{"formula": "InGaZnO4 in a low-density amorphous state at 5.24 g/cm³", "case": "O atom (neighbours Ga at 1.89 Å (which has 4 O), In at 2.06 Å (4 O), In at 2.22 Å (6 O)), quenched structure 1, no defects, broadening of 1 eV, energy axis shifted so the ZnO peak matches experiment", "xc": "r2SCAN with a full core hole", "remark": "such values missed their lab check; a learned potential made the glass", "photon energy at which the O K-edge absorption cross section first reaches 0.25 Mb [eV]": 531.22, "center of mass of the O K-edge XAS spectrum between 528 and 548 eV [eV]": 538.43, "O K-edge XAS peak position (1st of 3 peaks) [eV]": 533.6, "energy of the 2nd of 3 peaks in the O K-edge XANES [eV]": 538.1, "O K-edge photoabsorption peak location (no. 3 of 3) [eV]": 540.8}